- CaGeSiO5 (C2/c, monoclinic): r2SCAN O 2p orbital occupancy per atom 5.1, DOS-weighted average of E − E_VBM over occupied O 2p states -2.63 eV
- La3Ag4Sn2Ge2 (Immm): r2SCAN Sn 5s orbital occupancy per atom 1.5, occupied Sn 5s band center relative to the Fermi level -7.46 eV, Sn 5p orbital occupancy per atom 3.2, occupied Sn 5p band center relative to the Fermi level -2.23 eV, Ge 4s orbital occupancy per atom 1.4, occupied Ge 4s band center relative to the Fermi level -8.46 eV
- La4Fe3Al16 (P4/mmm): r2SCAN Al 3p orbital occupancy per atom 2.0, occupied Al 3p band center relative to the Fermi level -2.93 eV
- Ca2Au4Al3Sn (P-4m2, tetragonal): r2SCAN Sn 5p orbital occupancy per atom 3.1, occupied Sn 5p band center relative to the Fermi level -3.51 eV
- Zr2Pt2GaSb (I-42d, tetragonal): r2SCAN Ga 4p orbital occupancy per atom 2.5, DOS-weighted average of E − E_VBM over occupied Ga 4p states -2.09 eV, Sb 5s orbital occupancy per atom 1.5, DOS-weighted average of E − E_VBM over occupied Sb 5s states -10.04 eV, Sb 5p orbital occupancy per atom 3.6, DOS-weighted average of E − E_VBM over occupied Sb 5p states -3.50 eV
- TaV5Mo2 (I4/mmm, tetragonal): r2SCAN Ta 5d orbital occupancy per atom 4.2, occupied Ta 5d band center relative to the Fermi level -1.95 eV, V 3d orbital occupancy per atom 3.9, occupied V 3d band center relative to the Fermi level -1.49 eV, Mo 4d orbital occupancy per atom 5.4, occupied Mo 4d band center relative to the Fermi level -2.11 eV
- BaGeRuO5 (C2/c, monoclinic): r2SCAN Ba 5p orbital occupancy per atom 5.9, DOS-weighted average of E − E_VBM over occupied Ba 5p states -11.39 eV, Ge 4s orbital occupancy per atom 0.5, DOS-weighted average of E − E_VBM over occupied Ge 4s states -8.49 eV, Ge 4p orbital occupancy per atom 1.0, DOS-weighted average of E − E_VBM over occupied Ge 4p states -5.37 eV
- C10H5FN2 (P-1): r2SCAN+rVV10 C 2p orbital occupancy per atom 2.7, DOS-weighted average of E − E_VBM over occupied C 2p states -4.90 eV, H 1s orbital occupancy per atom 0.7, DOS-weighted average of E − E_VBM over occupied H 1s states -5.76 eV, N 2p orbital occupancy per atom 3.5, DOS-weighted average of E − E_VBM over occupied N 2p states -3.14 eV
- EuAgTiO4 (Pbcm, orthorhombic): r2SCAN Ti 3d orbital occupancy per atom 2.0, occupied Ti 3d band center relative to the Fermi level -4.14 eV, O 2p orbital occupancy per atom 4.9, occupied O 2p band center relative to the Fermi level -2.97 eV
- AgGaGeS4 (P1): r2SCAN Ag 4d orbital occupancy per atom 9.9, DOS-weighted average of E − E_VBM over occupied Ag 4d states -2.76 eV, Ga 4s orbital occupancy per atom 1.0, DOS-weighted average of E − E_VBM over occupied Ga 4s states -7.90 eV, Ga 4p orbital occupancy per atom 1.7, Ge 4s orbital occupancy per atom 1.2
- Ca8MgRh2 (C2/m): r2SCAN Rh 4d orbital occupancy per atom 9.1, occupied Rh 4d band center relative to the Fermi level -1.84 eV
- C16H12F5NO2 (P21, monoclinic): r2SCAN+rVV10 N 2p orbital occupancy per atom 3.6, DOS-weighted average of E − E_VBM over occupied N 2p states -5.90 eV, F 2p orbital occupancy per atom 5.0, DOS-weighted average of E − E_VBM over occupied F 2p states -6.90 eV